(010)-oriented YF3 surface, ligand transfer F* + SiCl2(CH3)2 → Cl* + SiFCl(CH3)2, which hands Cl to a top Y atom (originally bonded to 8 F), 1.66 nm² cell by HSE06-D3(BJ)//r²SCAN+rVV10 (remark: r2SCAN+rVV10 missed its lab check on barriers; a higher saddle may lie on the way; the saddle covers only a later part of the step; the saddle covers only part of the step) -> reverse barrier height referenced to the adsorbed products 0.99 eV
gas-phase reaction Sc(NEtMe)3 + NH3 → Sc(NH2)(NEtMe)2 + HNEtMe by PBE0-D3(BJ) -> transition-state imaginary wavenumber (magnitude) 1272 cm^-1, breaking N-H bond length in the transition state 1.276 Å, breaking Sc-N bond length in the transition state 2.174 Å, r‡(N···H), forming 1.359 Å, r‡(Sc···N), forming 2.214 Å
a free-standing (100) film of 6 cation layers cut from polar orthorhombic (Pca21) Hf0.5Zr0.5O2, polar axis c, Hf and Zr in alternate planes, with 2 NH3 taken up on each face per 26 Å² cell by HSE06 on r²SCAN+rVV10 geometries (remark: not checked against measurements; sensitive to the arrangement of H; the k-mesh can miss a band edge) -> ionisation potential at the positive polar surface 4.20 eV, E_vac − E_VBM at the negative polar surface 4.92 eV
CH3NCH2 on the Al-terminated (001) surface of θ-phase CuAl2 by RPBE//rev-vdW-DF2 (remark: the same calculation in rev-vdW-DF2 missed its lab check on binding energies) -> ΔG_ads (harmonic approximation, 200 °C, 10 Pa) -0.19 eV, ΔG_ads (harmonic approximation, 300 °C, 10 Pa) 0.09 eV, ΔG_ads (harmonic approximation, 400 °C, 10 Pa) 0.36 eV
monoclinic (P21/c) Hf0.5Zr0.5O2 with Sc on 6.25% of the cation sites and compensating vacancies on 1.56% of the O sites, clamped to the polar phase's (001) plane at 0% biaxial strain, in its own lowest orientation, one quasi-random Hf15Zr15Sc2O63 cell by HSE06 on r²SCAN+rVV10 geometries (remark: not checked against measurements) -> calculated electronic band gap (counting any defect levels) 5.11 eV
uncovered Ru(0001) vs. NH2/NH-terminated amorphous Si3N4 (4.3 and 4.3 per nm² respectively), initial uptake of bis(ethylcyclopentadienyl)ruthenium after the inhibitor chlorotrimethylsilane (100 Pa; a full layer wherever it stays), precursor at 10 Pa by transition-state theory on rev-vdW-DF2//r²SCAN+rVV10 (no better than guessing on published processes) (remark: this method missed its lab check on sticking probabilities; first steps on ideal surfaces, not a film's selectivity; one patch of a glass that a learned potential made; the slab has a lower form; this approach missed its lab check on selectivity; uptake on Ru(0001) may be too high; uptake on Si3N4 is rough) -> log10 uptake rate on Ru(0001) minus log10 uptake rate on Si3N4 at 150 °C 24.3, log10 uptake rate on Ru(0001) minus log10 uptake rate on Si3N4 at 250 °C 20.7, log10 uptake rate on Ru(0001) minus log10 uptake rate on Si3N4 at 350 °C 18.2
gaseous W(CO)2(NH3)⁺, quartet, cation of: amminedicarbonyltungsten by ωB97M-V//ωB97X-D3(BJ) -> electronic energy of the S = 1/2 state relative to the S = 3/2 state 0.27 eV
gaseous tBu-dad, name: 1,4-di-tert-butyl-1,4-diazabutadiene by PBE0-D3(BJ)//ωB97X-D3(BJ) (remark: not checked against measurements) -> anion vertical electron detachment energy (VEDE) 0.68 eV